DFT results

1. amorphous Ga-Zn mixed oxide with a molar Ga-to-Zn ratio of 5:1, O atom (neighbours Ga at 1.85 Å (which has 5 O), Ga at 1.87 Å (4 O), Ga at 2.06 Å (5 O)), melt-quench model no. 4, without defects, 1 eV smearing, energy calibration from the experimental ZnO peak position: r2SCAN with half a core hole (remark: such values missed their lab check; a learned potential made the glass) O K-edge XANES onset energy at σ = 0.25 Mb 532.51 eV, O K-edge absorption centroid position in the 528–548 eV window 539.34 eV, O K-edge XAS peak position (1st of 4 peaks) 534.4 eV, O K-edge absorption peak energy (2nd of 4 peaks) 538.4 eV, O K-edge XAS peak energy E_peak (3rd of 4) 541.1 eV, position of the 4th of 4 absorption peaks at the O K edge 543.9 eV
2. amorphous In-Zn mixed oxide with a molar In-to-Zn ratio of 2:1, O atom (neighbours In at 2.04 Å (which has 4 O), In at 2.10 Å (5 O), In at 2.34 Å (5 O), In at 2.47 Å (6 O); 2.39 Å from the defect) at an O vacancy (charge +2; the missing O was bonded to 3 In and 1 Zn; nearest metals In at 2.3 Å, In at 2.3 Å, In at 2.6 Å, Zn at 2.7 Å and In at 3.3 Å), spectral broadening 1 eV, measured ZnO peak used as the energy calibration standard: LAK with a full core hole on r2SCAN geometries (remark: such values missed their lab check; a learned potential made the glass; includes a lasting rearrangement of the glass) O K-edge XANES onset energy at σ = 0.25 Mb 531.37 eV, O K-edge absorption centroid position in the 528–548 eV window 538.21 eV, O K-edge XAS peak position (1st of 3 peaks) 533.4 eV, O K-edge absorption peak energy (2nd of 3 peaks) 536.7 eV, O K-edge XAS peak energy E_peak (3rd of 3) 547.1 eV
3. amorphous In-Ga-Zn oxide (In:Ga:Zn = 2:1:3), O atom (neighbours Zn at 2.00 Å (which has 4 O), In at 2.12 Å (5 O), In at 2.20 Å (4 O), Zn at 2.27 Å (5 O); 2.88 Å from the defect) at an O vacancy (charge 0; the missing O was bonded to 3 In and 1 Zn; nearest metals Zn at 1.9 Å, In at 1.9 Å, In at 2.1 Å, In at 2.3 Å and Ga at 3.3 Å), 1 eV broadening, energy scale calibrated to ZnO's measured peak: LAK with a full core hole on r2SCAN geometries (remark: such values missed their lab check; a learned potential made the glass) O K-edge XANES onset energy at σ = 0.25 Mb 530.65 eV, O K-edge absorption centroid position in the 528–548 eV window 538.13 eV, O K-edge XAS peak position (1st of 5 peaks) 531.6 eV, O K-edge absorption peak energy (2nd of 5 peaks) 533.7 eV, O K-edge XAS peak energy E_peak (3rd of 5) 537.2 eV, position of the 4th of 5 absorption peaks at the O K edge 539.2 eV
4. amorphous mixed oxide of indium, gallium and zinc in the atomic proportions 2:1:2, O atom (of a hydroxyl; neighbours Zn at 1.99 Å (which has 4 O), Ga at 2.05 Å (6 O), Zn at 2.08 Å (5 O); H at 0.969 Å; 0.97 Å from the defect) at interstitial H (charge +1; as a hydroxyl; nearest metals Zn at 2.3 Å, Ga at 2.5 Å, Zn at 2.5 Å, In at 2.7 Å and Ga at 2.9 Å), spectral broadening 1 eV, measured ZnO peak used as the energy calibration standard: LAK with a full core hole on r2SCAN geometries (remark: such values missed their lab check; a learned potential made the glass) O K-edge XANES onset energy at σ = 0.25 Mb 533.52 eV, O K-edge absorption centroid position in the 528–548 eV window 539.64 eV, O K-edge XAS peak position (1st of 3 peaks) 535.4 eV, O K-edge absorption peak energy (2nd of 3 peaks) 540.3 eV, O K-edge XAS peak energy E_peak (3rd of 3) 546.6 eV
5. amorphous InGaZnO4 of low density (4.75 g/cm³), O atom (neighbours Ga at 2.01 Å (which has 4 O), Zn at 2.05 Å (4 O), Zn at 2.06 Å (4 O), In at 2.23 Å (6 O); 2.28 Å from the defect) at an O vacancy (charge +2; the missing O was bonded to 2 Ga and 2 Zn; nearest metals Ga at 1.7 Å, Zn at 2.1 Å, Ga at 2.5 Å, Zn at 2.7 Å and Ga at 3.1 Å), 1 eV broadening, energy scale calibrated to ZnO's measured peak: r2SCAN with half a core hole (remark: such values missed their lab check; a learned potential made the glass; includes a lasting rearrangement of the glass) O K-edge XANES onset energy at σ = 0.25 Mb 531.77 eV, O K-edge absorption centroid position in the 528–548 eV window 538.30 eV, O K-edge XAS peak position (1st of 2 peaks) 533.3 eV, O K-edge absorption peak energy (2nd of 2 peaks) 536.1 eV
6. amorphous In-Zn oxide (In:Zn = 1:2), O atom (neighbours Zn at 1.92 Å (which has 4 O), Zn at 1.99 Å (4 O), Zn at 2.06 Å (4 O), In at 2.28 Å (6 O)), defect-free, quenched sample 5, 1 eV broadening, energy scale calibrated to ZnO's measured peak: r2SCAN with a full core hole (remark: such values missed their lab check; a learned potential made the glass) O K-edge XANES onset energy at σ = 0.25 Mb 531.89 eV, O K-edge absorption centroid position in the 528–548 eV window 538.33 eV, O K-edge XAS peak position (1st of 3 peaks) 534.5 eV, O K-edge absorption peak energy (2nd of 3 peaks) 538.3 eV, O K-edge XAS peak energy E_peak (3rd of 3) 545.5 eV
7. amorphous In-Zn mixed oxide with a molar In-to-Zn ratio of 5:1, O atom (neighbours Zn at 1.94 Å (which has 4 O), In at 2.05 Å (5 O), In at 2.20 Å (6 O), In at 2.27 Å (6 O)), melt-quench model no. 7, without defects, 1 eV smearing, energy calibration from the experimental ZnO peak position: r2SCAN with a full core hole (remark: such values missed their lab check; a learned potential made the glass) O K-edge XANES onset energy at σ = 0.25 Mb 531.37 eV, O K-edge absorption centroid position in the 528–548 eV window 538.67 eV, O K-edge XAS peak position (1st of 3 peaks) 533.4 eV, O K-edge absorption peak energy (2nd of 3 peaks) 537.5 eV, O K-edge XAS peak energy E_peak (3rd of 3) 545.3 eV
8. amorphous mixed oxide of indium, gallium and zinc in the atomic proportions 2:3:1, O atom (neighbours Ga at 1.97 Å (which has 5 O), Ga at 2.02 Å (5 O), In at 2.29 Å (6 O), In at 2.31 Å (6 O)), defect-free, quenched sample 2, rearranged to a lower-energy structure, broadened by 1 eV, energy axis aligned to the experimental ZnO peak: r2SCAN with a full core hole (remark: such values missed their lab check; a learned potential made the glass) O K-edge XANES onset energy at σ = 0.25 Mb 532.33 eV, O K-edge absorption centroid position in the 528–548 eV window 538.35 eV, O K-edge XAS peak position (1st of 3 peaks) 533.8 eV, O K-edge absorption peak energy (2nd of 3 peaks) 538.3 eV, O K-edge XAS peak energy E_peak (3rd of 3) 542.4 eV
9. amorphous In-Zn mixed oxide with a molar In-to-Zn ratio of 1:1, O atom (neighbours In at 2.12 Å (which has 5 O), In at 2.14 Å (6 O), In at 2.16 Å (5 O)), melt-quench model no. 7, without defects, 1 eV smearing, energy calibration from the experimental ZnO peak position: r2SCAN with a full core hole (remark: such values missed their lab check; a learned potential made the glass) O K-edge XANES onset energy at σ = 0.25 Mb 531.00 eV, O K-edge absorption centroid position in the 528–548 eV window 538.02 eV, O K-edge XAS peak position (1st of 3 peaks) 532.8 eV, O K-edge absorption peak energy (2nd of 3 peaks) 536.6 eV, O K-edge XAS peak energy E_peak (3rd of 3) 539.7 eV
10. amorphous mixed oxide of indium, gallium and zinc in the atomic proportions 3:2:1, O atom (neighbours Ga at 1.81 Å (which has 4 O), Zn at 1.92 Å (4 O), In at 2.07 Å (5 O)), melt-quench model no. 2, without defects, 1 eV smearing, energy calibration from the experimental ZnO peak position: r2SCAN with a full core hole (remark: such values missed their lab check; a learned potential made the glass) O K-edge XANES onset energy at σ = 0.25 Mb 532.16 eV, O K-edge absorption centroid position in the 528–548 eV window 538.90 eV, O K-edge XAS peak position (1st of 3 peaks) 534.9 eV, O K-edge absorption peak energy (2nd of 3 peaks) 537.8 eV, O K-edge XAS peak energy E_peak (3rd of 3) 546.7 eV
11. amorphous Ga-Zn mixed oxide with a molar Ga-to-Zn ratio of 2:1, O atom (neighbours Ga at 1.83 Å (which has 4 O), Ga at 1.85 Å (4 O), Zn at 1.97 Å (4 O)), melt-quench model no. 5, without defects, 1 eV smearing, energy calibration from the experimental ZnO peak position: r2SCAN with half a core hole (remark: such values missed their lab check; a learned potential made the glass) O K-edge XANES onset energy at σ = 0.25 Mb 533.07 eV, O K-edge absorption centroid position in the 528–548 eV window 539.20 eV, energy of the absorption maximum in the single-peaked O K-edge spectrum 538.0 eV
12. amorphous In-Ga oxide (In:Ga = 2:1), O atom (neighbours Ga at 1.86 Å (which has 4 O), Ga at 1.90 Å (5 O), In at 2.28 Å (6 O), In at 2.45 Å (6 O)), defect-free, quenched sample 2, 1 eV broadening, energy scale calibrated to ZnO's measured peak: r2SCAN with a full core hole (remark: such values missed their lab check; a learned potential made the glass) O K-edge XANES onset energy at σ = 0.25 Mb 532.52 eV, O K-edge absorption centroid position in the 528–548 eV window 538.58 eV, O K-edge XAS peak position (1st of 2 peaks) 534.8 eV, O K-edge absorption peak energy (2nd of 2 peaks) 538.6 eV
13. amorphous In-Ga oxide (In:Ga = 1:2), O atom (neighbours Ga at 1.82 Å (which has 4 O), In at 2.12 Å (6 O), In at 2.15 Å (6 O)), defect-free, quenched sample 6, 1 eV broadening, energy scale calibrated to ZnO's measured peak: r2SCAN with half a core hole (remark: such values missed their lab check; a learned potential made the glass) O K-edge XANES onset energy at σ = 0.25 Mb 531.76 eV, O K-edge absorption centroid position in the 528–548 eV window 539.15 eV, O K-edge XAS peak position (1st of 5 peaks) 533.8 eV, O K-edge absorption peak energy (2nd of 5 peaks) 537.9 eV, O K-edge XAS peak energy E_peak (3rd of 5) 540.8 eV, position of the 4th of 5 absorption peaks at the O K edge 543.3 eV
14. amorphous mixed oxide of indium, gallium and zinc in the atomic proportions 3:1:1, O atom (neighbours Zn at 1.99 Å (which has 4 O), In at 2.15 Å (5 O), In at 2.15 Å (5 O), In at 2.17 Å (6 O); 2.56 Å from the defect) at an O vacancy (charge 0; the missing O was bonded to 4 In; nearest metals In at 1.8 Å, In at 2.1 Å, In at 2.4 Å, In at 2.6 Å and In at 3.8 Å), spectral broadening 1 eV, measured ZnO peak used as the energy calibration standard: r2SCAN with a full core hole (remark: such values missed their lab check; a learned potential made the glass) O K-edge XANES onset energy at σ = 0.25 Mb 531.44 eV, O K-edge absorption centroid position in the 528–548 eV window 538.38 eV, O K-edge XAS peak position (1st of 4 peaks) 532.9 eV, O K-edge absorption peak energy (2nd of 4 peaks) 534.8 eV, O K-edge XAS peak energy E_peak (3rd of 4) 537.8 eV, position of the 4th of 4 absorption peaks at the O K edge 545.5 eV
15. amorphous mixed oxide of indium, gallium and zinc in the atomic proportions 1:3:2, O atom (of a hydroxyl; neighbours Ga at 1.88 Å (which has 5 O), Zn at 1.96 Å (4 O); H at 1.002 Å; 1.0 Å from the defect) at interstitial H (charge +1; as a hydroxyl; nearest metals Zn at 2.3 Å, Ga at 2.3 Å, Zn at 2.8 Å, Ga at 2.9 Å and Ga at 3.0 Å), spectral broadening 1 eV, measured ZnO peak used as the energy calibration standard: r2SCAN with a full core hole (remark: such values missed their lab check; a learned potential made the glass; includes a lasting rearrangement of the glass) O K-edge XANES onset energy at σ = 0.25 Mb 534.03 eV, O K-edge absorption centroid position in the 528–548 eV window 539.37 eV, energy of the absorption maximum in the single-peaked O K-edge spectrum 538.9 eV
16. amorphous In-Zn mixed oxide with a molar In-to-Zn ratio of 1:5, mean spectrum of 8 random O atoms, melt-quench model no. 2, without defects, 1 eV smearing, energy calibration from the experimental ZnO peak position: r2SCAN with half a core hole (remark: such values missed their lab check; a learned potential made the glass) O K-edge XANES onset energy at σ = 0.25 Mb 531.54 eV, O K-edge absorption centroid position in the 528–548 eV window 538.75 eV, O K-edge XAS peak position (1st of 2 peaks) 534.4 eV, O K-edge absorption peak energy (2nd of 2 peaks) 537.0 eV